Relaxed structures from a DFT study of the reaction H2* → 2 H* on Rh(211) precovered with 2.2 (Cp) per nm²

They can include metastable forms and reference structures, such as a clean host or a free molecule. Learned potentials proposed many of the starting structures, and made any amorphous part.

A slab (C20H20Rh120), relaxed in rev-vdW-DF2 with the first 60 atoms held:
160
Lattice="13.4753 0 0 -2.6951 13.2031 0 0 0 25" pbc="T T F"
Rh 6.738 0 6
Rh -0.27 1.32 6
Rh 6.199 2.641 6
Rh -0.808 3.961 6
Rh 5.66 5.281 6
Rh -1.347 6.601 6
Rh 5.121 7.922 6
Rh -1.887 9.242 6
Rh 4.582 10.562 6
Rh -2.426 11.883 6
Rh 2.156 0.44 6.778
Rh 8.624 1.76 6.778
Rh 1.617 3.081 6.778
Rh 8.085 4.401 6.778
Rh 1.078 5.721 6.778
Rh 7.546 7.042 6.778
Rh 0.539 8.362 6.778
Rh 7.007 9.682 6.778
Rh 0 11.002 6.778
Rh 6.468 12.323 6.778
Rh 11.05 0.88 7.556
Rh 4.043 2.2 7.556
Rh 10.511 3.521 7.556
Rh 3.504 4.841 7.556
Rh 9.972 6.161 7.556
Rh 2.965 7.482 7.556
Rh 9.433 8.802 7.556
Rh 2.426 10.122 7.556
Rh 8.894 11.443 7.556
Rh 1.887 12.763 7.556
Rh 0 0 8.334
Rh 6.468 1.32 8.334
Rh -0.539 2.641 8.334
Rh 5.929 3.961 8.334
Rh -1.078 5.281 8.334
Rh 5.39 6.601 8.334
Rh -1.617 7.922 8.334
Rh 4.851 9.242 8.334
Rh -2.156 10.562 8.334
Rh 4.312 11.883 8.334
Rh 8.894 0.44 9.112
Rh 1.887 1.76 9.112
Rh 8.355 3.081 9.112
Rh 1.347 4.401 9.112
Rh 7.816 5.721 9.112
Rh 0.808 7.042 9.112
Rh 7.277 8.362 9.112
Rh 0.27 9.682 9.112
Rh 6.738 11.002 9.112
Rh -0.269 12.323 9.112
Rh 4.312 0.88 9.89
Rh 10.78 2.2 9.89
Rh 3.773 3.521 9.89
Rh 10.241 4.841 9.89
Rh 3.234 6.161 9.89
Rh 9.702 7.482 9.89
Rh 2.695 8.802 9.89
Rh 9.163 10.122 9.89
Rh 2.156 11.443 9.89
Rh 8.624 12.763 9.89
Rh 13.191 1.315 10.659
Rh 6.179 2.635 10.679
Rh 12.645 3.96 10.671
Rh 5.642 5.276 10.689
Rh 12.122 6.601 10.678
Rh 5.114 7.919 10.654
Rh 11.57 9.24 10.671
Rh 4.563 10.564 10.656
Rh 11.035 11.88 10.655
Rh 4.032 13.201 10.656
Rh 2.143 0.423 11.41
Rh 8.61 1.749 11.406
Rh 1.601 3.066 11.385
Rh 8.051 4.381 11.401
Rh 1.042 5.716 11.396
Rh 7.509 7.035 11.396
Rh 0.498 8.362 11.4
Rh 6.974 9.682 11.39
Rh -0.031 11.008 11.411
Rh 6.449 12.333 11.406
Rh 11.047 0.875 12.185
Rh 4.057 2.181 12.202
Rh 10.523 3.505 12.199
Rh 3.504 4.836 12.163
Rh 9.968 6.154 12.163
Rh 2.968 7.49 12.17
Rh 9.435 8.807 12.174
Rh 2.418 10.14 12.185
Rh 8.888 11.462 12.186
Rh 1.885 12.762 12.184
Rh 6.47 1.296 13.019
Rh 12.933 2.625 13.015
Rh 4.83 9.254 13.015
Rh 11.311 10.581 13.032
Rh 4.316 11.888 13.032
Rh 10.773 13.198 13.03
Rh 5.905 3.923 13.24
Rh 12.375 5.257 13.235
Rh 5.353 6.628 13.236
Rh 11.819 7.945 13.229
Rh 1.834 1.756 13.679
Rh 8.338 3.059 13.672
Rh 1.305 4.363 13.675
Rh 7.753 5.715 13.709
Rh 0.773 7.043 13.717
Rh 7.247 8.396 13.685
Rh 0.27 9.684 13.666
Rh 6.713 10.977 13.673
Rh 8.833 0.417 13.836
Rh -0.332 12.315 13.834
Rh 3.622 3.522 14.424
Rh 10.104 4.852 14.42
Rh 3.101 6.121 14.422
Rh 9.573 7.451 14.425
Rh 2.656 8.786 14.397
Rh 9.104 10.105 14.401
Rh 4.242 0.871 14.463
Rh 10.725 2.18 14.459
Rh 2.105 11.418 14.466
Rh 8.563 12.72 14.468
C 6.082 4.159 15.474
C -0.906 5.495 15.473
C 6.737 5.496 15.486
C 5.62 6.478 15.479
C -0.257 6.835 15.483
C -1.383 7.809 15.47
H 6.644 3.279 15.809
H -0.335 4.621 15.807
H 5.805 7.504 15.818
H -1.211 8.84 15.801
C 8.998 0.453 15.999
C 4.704 4.333 15.992
C 11.19 5.66 15.986
C 4.414 5.788 15.991
C 10.892 7.115 15.988
C -0.165 12.333 15.998
H 7.541 5.659 16.229
H 0.544 7 16.228
H 7.962 0.242 16.29
C 3.124 0.459 16.273
C 9.602 1.778 16.271
C 0.915 11.357 16.277
H -1.2 12.116 16.287
C 7.374 12.672 16.281
C 11.287 0.172 16.57
C 4.521 0.297 16.564
H 2.519 1.319 16.561
C 10.998 1.606 16.562
H 9.009 2.645 16.567
H 0.715 10.328 16.578
H 7.161 11.644 16.575
C 2.127 12.069 16.568
H 4.36 3.712 16.834
H 10.85 5.033 16.826
H 3.853 6.234 16.827
H 10.332 7.558 16.825
H 5.158 1.041 17.047
H 11.644 2.345 17.037
H 3.011 11.643 17.044
H 9.473 12.947 17.048
